Calculated properties

Q: What does rev-vdW-DF2//r2SCAN+rVV10 give for the etch step (*O)(*Si)(*SiF)SiF + HF(g) → (*Si)(*SiF)SiF2···*OH (HF adding across the Si-O back bond; O inserted in one of its back bonds) on Si(100)(2×1) with two F atoms per dimer (one on each Si) (simulation box with 1.18 nm² in-plane area) (remark: not checked against measurements)?
A: The adsorption energy before reaction (negative if bound) is -0.37 eV, the reaction energy (from the separated reactants to the product) is 0.24 eV and the reaction energy (from the separated reactants to the product, at the best site found) is 0.03 eV.